Computed values

[r2SCAN] Mo2C [Pnnm]: ε″ (interband, 3 eV) = 21, ε″ (interband, 5 eV) = 12